{"formula": "reaction Ru(chd)(CO)2* → Ru(chd)(CO)* + CO* on Ru(0001)", "case": "chd: 1,3-cyclohexadiene", "xc": "harmonic transition-state theory on rev-vdW-DF2", "remark": "this method missed its lab check on barriers; an adsorbate's ring lies on the surface, and has nearly left its metal", "log10 of the reverse rate coefficient in s⁻¹ per surface site at 300 °C, for unit coverages of the reacting species": 8.2}
{"formula": "reaction SiH2I2* → SiH2I* + I* on Si-terminated CoSi2(111) precovered with 2.7 Me-amd per nm²", "case": "1.49 nm² cell, Me-amd: N,N'-dimethylacetamidinate", "xc": "harmonic transition-state theory on r2SCAN+rVV10//rev-vdW-DF2", "remark": "the same calculation in rev-vdW-DF2 missed its lab check on clean surfaces' barriers; the layer rearranges into a lower form than its reference; an adsorbed state may be short-lived; the layer has a lower arrangement that the search missed; the barrier may be too low, as DFT didn't follow the whole path", "log10 of the reverse rate coefficient in s⁻¹ per surface site at 300 °C, for unit coverages of the reacting species": -3.0}